Simulation summary

1. tetragonal KCa4Co8GaGe7 in I4mm: r²SCAN+rVV10 (remark: the magnetic order is undecided) largest site-resolved magnetic moment 0.74 Bohr magnetons, μ_0M 0.00 T, magnitude of the spin polarisation P at the Fermi energy 0.00 %, energy gain of the FM state over the most stable alternative spin configuration -2 meV per magnetic atom
2. monoclinic LiCd2AlS4 in P21: r²SCAN+rVV10 V/N 22 A^3/atom